* Si2H6 adsorbed on Ru(10-15) precovered with 8.9 O per nm², 1.35 nm² cell: rev-vdW-DF2 (remark: it may split as it lands; the search may have missed a lower arrangement of the layer) shortest Si–Ru bond length between adsorbate and surface 2.58 Å, shortest H–Ru bond length between adsorbate and surface 1.70 Å, maximum Si-H bond length within the adsorbate 1.72 Å, intra-adsorbate Si–Si bond length 2.33 Å
* adsorbed SiHCl2 on the mixed Ru/Si-terminated (110) surface of CsCl-type RuSi with a precoverage of 12.3 F atoms per nm², supercell area of 0.97 nm²: rev-vdW-DF2 (remark: the surface itself rearranges; the layer rearranges into a lower form than its reference; an adsorbed state may be short-lived; the layer has a lower arrangement that the search missed; may include a further rebuilding of the surface) shortest Si–Ru bond length between adsorbate and surface 2.44 Å, shortest Si-Si bond length at the adsorbate/surface interface 2.84 Å, shortest H–Ru bond length between adsorbate and surface 1.67 Å, maximum Cl-Si bond length within the adsorbate 2.12 Å, intra-adsorbate Si–H bond length 1.78 Å